Simulation summary

β-YDS
functional: DFT-PBE
average nearest-neighbor distance at the 6-coordinate Y site: 2.285 Å

GeO7SiY2 (Cm)
functional: DFT-PBE
average nearest-neighbor distance at the 6-coordinate Y site: 2.286 Å

Al2GaO6Y (Cm)
functional: DFT-PBEsol
average nearest-neighbor distance at the 6-coordinate Y site: 2.219 Å

Sc4YInN6 (Pm)
functional: DFT-PBEsol
average nearest-neighbor distance at the 6-coordinate Y site: 2.347 Å

Pb2YTaS6 (C2/m)
functional: DFT-PBE
average nearest-neighbor distance at the 6-coordinate Y site: 2.709 Å

Sc2YGa3N6 (Pm)
functional: DFT-PBEsol
average nearest-neighbor distance at the 6-coordinate Y site: 2.308 Å

Al2O6ScY (P2_1/c)
functional: DFT-PBEsol
average nearest-neighbor distance at the 6-coordinate Y site: 2.307 Å

GaO3Y (C2/m)
functional: DFT-PBE
average nearest-neighbor distance at the 6-coordinate Y site: 2.282 Å